First-principles data

Q: What does HSE06 give for Li substituting for Au (next to 12 Pd) in Pd8Au3 [C2/m] (1 in 9) (remark: doubtful: the cells may differ in a second way, such as a distortion that only some of them made, so their differences needn't come from the stated change)?
A: The density of states within about 0.4 eV of the Fermi energy is 0.848 states/eV per atom.

Q: What does PBEsol give for substitutional Lu on the La site in LaY₂AlO₆ [Pmn2₁] (1 in 4)?
A: The ΔE_sub is -0.3 eV.